{"formula": "Ru(EtCp)2 adsorbed on a free monolayer of MoS2, with one top S in 16 missing", "case": "adsorbed without dissociation, 0.72/nm²", "xc": "rev-vdW-DF2//r2SCAN+rVV10", "remark": "not checked against measurements; the gap nearly closes, so it's sensitive to the cell and method", "adsorption energy, defined as E(adsorbate/surface) − E(surface) − E(free adsorbate) [eV]": -0.78}
{"formula": "zincblende InP", "case": "tin substituting for indium, each chemical potential set to the energy per atom of the pure element", "xc": "rev-vdW-DF2 with HSE06 band edges", "remark": "not checked against measurements", "formation energy (EF = Eg/2) [eV]": 0.34, "most stable charge state with the Fermi level at midgap [e]": 1}
{"formula": "hydrogen-containing 70° asymmetric GB with boundary planes (10 -6 -4 1) and (8 -6 -2 -9) in hcp ruthenium", "case": "lowest-lying configuration found, 3.97 solute atoms nm⁻²", "xc": "LAK + Landauer transport", "remark": "the same calculation in r2SCAN missed its lab check on pure metals' clean boundaries", "ΔRA relative to the clean boundary [fΩ m²]": 0.003, "areal resistance [fΩ m²]": 0.769, "mean electron reflectivity seen from the (10 -6 -4 1) grain [%]": 52.0, "mean electron reflectivity seen from the (8 -6 -2 -9) grain [%]": 57.7, "area-normalised Landauer conductance, G/A [×10¹⁵ S/m²]": 0.7135}
{"formula": "rutile SnO2", "sg": "P42/mnm, #136", "case": "platinum in an interstitial position", "xc": "r2SCAN with HSE06 band edges + a hydrogenic model with r2SCAN's band mass", "remark": "a lower state may be missing; spin-orbit coupling matters here, and is left out; less sure for a partly filled d or f shell; the host's gap may be too narrow", "(+2/+1) double donor level above the valence band [eV]": 2.75, "(+2/+1) double donor level below the conduction band [eV]": 0.10, "(+1/0) donor level above the valence band [eV]": 2.83, "(+1/0) donor level below the conduction band [eV]": 0.02}
{"formula": "wurtzite-structured Ga0.67Sc0.33N(0001) thin film with nitrogen-terminated WN(0001) top and bottom electrodes shorted together", "case": "8 cation planes thick, ordered alloy with zigzag chains of the rarer cation, NiAs-type WN strained to fit the film, abrupt single-domain model, at the interface that the polarization points toward", "xc": "r2SCAN+rVV10", "remark": "not checked against measurements; an electrode reconstructed", "interlayer spacing between the last cation layer of the film and the first electrode layer [Å]": 2.01, "first-layer buckling of the electrode [Å]": 0.06, "Bader charge per unit area of the electrode half nearer the interface [e/nm²]": -4.98, "average Bader charge of the film's outermost N atoms [e]": -1.63, "z(outermost N) − z(outermost cations) in the film (z pointing outward) [Å]": -0.61}
{"formula": "amorphous 1:1:4 indium-gallium-zinc oxide", "case": "H atom (neighbours Zn at 1.57 Å (which has 3 O), In at 1.95 Å (4 O); nearest O at 2.34 and 2.54 Å) at an O vacancy holding one H (charge 0; as H on metal; the missing O was bonded to 2 In and 2 Zn; nearest metals In at 1.9 Å, In at 2.2 Å, Zn at 2.3 Å, Zn at 2.5 Å and In at 3.5 Å)", "xc": "LAK on r2SCAN geometries", "remark": "a learned potential made the glass; it may ionize in a larger cell; this form is never the stable one in HSE06", "s-channel spin population in the atom's projector augmented-wave sphere [electrons]": 0.001}
{"formula": "hexagonal AlN", "sg": "P63mc, #186", "case": "(10-10) cleavage through a layer of interstitial Li, hexagonal wurtzite, lithium sheet concentration 1.62 atoms per nm² or 1 for every 4 primitive 2D cells, uncharged cell, split between atomic planes spaced 1.79 Å, each surface exposing both Al and N", "xc": "r2SCAN+rVV10 on r2SCAN geometries", "remark": "not checked against measurements", "rigid ΔW_sep per Li atom (doped minus pure crystal) [eV]": -3.98, "maximum traction under rigid separation (estimated at the r2SCAN peak-traction opening) [GPa]": 39.5, "relative shift of the maximum traction from the pure-crystal value, estimated at the opening of maximum traction in r2SCAN [%]": -12.8}
{"formula": "wurtzite AlN alloyed with Mg and Hf at 16.7% and 16.7% of the cation sites, respectively", "case": "film orientation (0001), +2% biaxial strain, Al32Mg8Hf8N48 simulation cell, one quasi-random structure", "xc": "r2SCAN+rVV10", "Al effective coordination number": 3.9, "average bond length of Al [Å]": 1.916, "Mg effective coordination number": 4.0, "average bond length of Mg [Å]": 2.081, "Hf effective coordination number": 4.0, "average bond length of Hf [Å]": 2.060}